Calculated properties

Task: estimate the r²SCAN result for rhombohedral Sn3Ge3Pb2 [R3m, rhombohedral].
Answer: heat of formation 0.12 eV atom⁻¹

Q: What does TPSS give for Hf2TaN2 [R3m] (remark: doubtful: it includes the strain energy of another functional's geometry)?
A: The heat of formation is -1.17 eV atom⁻¹.

Task: estimate the HSE06 result for rhombohedral Hg7S2Se2Te3 [R3m, rhombohedral].
Answer: heat of formation -0.25 eV atom⁻¹

Q: What does MS-PBEl give for rhombohedral SnGe5Si2 [R3m, rhombohedral] (remark: doubtful: it includes the strain energy of another functional's geometry)?
A: The heat of formation is 0.07 eV atom⁻¹.

Task: estimate the PBEsol result for monoclinic TaLuSe4 [P2/c, monoclinic].
Answer: heat of formation -1.03 eV atom⁻¹

Q: What does BEEF-vdW give for tetragonal Zn2IrY3 [P4/mmm, tetragonal]?
A: The heat of formation is -0.56 eV atom⁻¹.

Q: What does r²SCAN give for rhombohedral Lu2MgGeO6 [R3, rhombohedral]?
A: The heat of formation is -3.06 eV atom⁻¹.

Task: estimate the r²SCAN result for Ca2AuZn6 [P-3m1].
Answer: heat of formation -0.33 eV atom⁻¹

Q: What does PET-OMat-S (machine-learned potential) give for tetragonal NiPtMo2 [P4/mmm, tetragonal]?
A: The heat of formation is -0.14 eV atom⁻¹.

Q: What does LAK give for trigonal Pb2BeSSe2 [P-3m1, trigonal]?
A: The heat of formation is -0.40 eV atom⁻¹.

Task: estimate the MACE-MPA-0 (machine-learned potential) result for cubic Ir3W [Pm-3m, cubic].
Answer: heat of formation -0.29 eV atom⁻¹

Task: estimate the r2SCAN-L result for rhombohedral Zn2CdMgTe4 [R3m, rhombohedral].
Answer: heat of formation -0.63 eV atom⁻¹

Task: estimate the RPA@r2SCAN result for Ru2Al3 [P-3m1].
Answer: heat of formation -0.42 eV atom⁻¹

Task: estimate the N12 result for cubic FeAlSr6O2 [Fm-3m, cubic].
Answer: heat of formation -0.79 eV atom⁻¹

Q: What does optB88-vdW give for trigonal GeSi11 [P3m1, trigonal] (remark: doubtful: it includes the strain energy of another functional's geometry)?
A: The heat of formation is 0.02 eV atom⁻¹.

Task: estimate the MACE-MPA-0 (machine-learned potential) result for WMn2Ga [Fm-3m].
Answer: heat of formation -0.13 eV atom⁻¹

Task: estimate the PET-OMat-S (machine-learned potential) result for cubic CaSrSi [F-43m, cubic].
Answer: heat of formation -0.39 eV atom⁻¹

Task: estimate the TM result for monoclinic Ga4ScLuS8 [C2/m, monoclinic] (remark: doubtful: it includes the strain energy of another functional's geometry).
Answer: heat of formation -1.06 eV atom⁻¹

Task: estimate the PBEsol result for VO3 [R-3m] (remark: doubtful).
Answer: heat of formation -1.69 eV atom⁻¹

Q: What does revTPSS give for cubic AlCuCo2 [Fm-3m, cubic]?
A: The heat of formation is -0.12 eV atom⁻¹.

Q: What does r²SCAN give for InAuSb2 [Pmm2] (remark: doubtful: the cells may differ in a second way, such as a distortion that only some of them made, so their differences needn't come from the stated change)?
A: The heat of formation is 0.02 eV atom⁻¹.

Q: What does LDA give for monoclinic ZnMgS2 [Cm, monoclinic] (remark: doubtful: it includes the strain energy of another functional's geometry)?
A: The heat of formation is -1.19 eV atom⁻¹.

Task: estimate the PBEsol result for cubic CdPd2Mg [Fm-3m, cubic].
Answer: heat of formation -0.57 eV atom⁻¹

Task: estimate the r²SCAN result for monoclinic VWGeSi3 [Cm, monoclinic].
Answer: heat of formation -0.25 eV atom⁻¹

Q: What does LDA give for monoclinic Ga2In2S5Se [C2, monoclinic] (remark: doubtful: it includes the strain energy of another functional's geometry)?
A: The heat of formation is -0.59 eV atom⁻¹.

Q: What does N12 give for La2Ag3Si [Pmm2]?
A: The heat of formation is -0.38 eV atom⁻¹.

Task: estimate the LDA result for La2AgAl7 [P4mm].
Answer: heat of formation -0.41 eV atom⁻¹

Task: estimate the PBEsol result for orthorhombic Ni2ZrMg [Amm2, orthorhombic].
Answer: heat of formation -0.26 eV atom⁻¹

Q: What does r2SCAN+rVV10 give for gamma-lead tetragermanate?
A: The heat of formation is -1.79 eV atom⁻¹.

Task: estimate the MACE-MPA-0 (machine-learned potential) result for tetragonal AgIrLa2 [P4/mmm, tetragonal].
Answer: heat of formation -0.45 eV atom⁻¹

Q: What does MACE-MPA-0+D3(BJ) (machine-learned potential) give for tetragonal ZnLiCsO2 [I-4m2, tetragonal]?
A: The heat of formation is -1.67 eV atom⁻¹.

Task: estimate the r²SCAN result for rhombohedral AuBa2N [R3m, rhombohedral] (remark: doubtful).
Answer: heat of formation -0.71 eV atom⁻¹